{"compound": "Sr3IrN3", "space_group": "P63/m", "method": "r²SCAN", "formation energy per atom [eV/atom]": -0.7}
{"compound": "Ti4MoCo3", "space_group": "P4/mmm", "method": "r²SCAN", "formation energy per atom [eV/atom]": -0.3}
{"compound": "TiSn4O10", "space_group": "P-1", "method": "r²SCAN", "formation energy per atom [eV/atom]": -2.1}
{"compound": "Hf2ON", "space_group": "R-3m", "method": "optB86b-vdW", "formation energy per atom [eV/atom]": -2.1}
{"compound": "LaAgTe2", "space_group": "P21/c", "method": "r²SCAN", "formation energy per atom [eV/atom]": -1.2}
{"compound": "AlGeTe3", "space_group": "R-3", "method": "r2SCAN+D4", "formation energy per atom [eV/atom]": -0.3}
{"compound": "ZnInGaTe4", "space_group": "I-4", "method": "r2SCAN+rVV10", "formation energy per atom [eV/atom]": -0.5}
{"compound": "NdScCl3", "space_group": "C2/m", "method": "r2SCAN+rVV10", "formation energy per atom [eV/atom]": -2.1}
{"compound": "spinel Ni2GeO4", "method": "r2SCAN+U", "formation energy per atom [eV/atom]": -1.6}
{"compound": "La2SnO5", "space_group": "Pnma", "method": "HSE06", "formation energy per atom [eV/atom]": -2.9}
{"compound": "BaNi2Si2", "space_group": "Cmcm", "method": "r²SCAN", "formation energy per atom [eV/atom]": -0.6}
{"compound": "Ca3AgZn", "space_group": "Pmc21", "method": "r²SCAN", "formation energy per atom [eV/atom]": -0.2}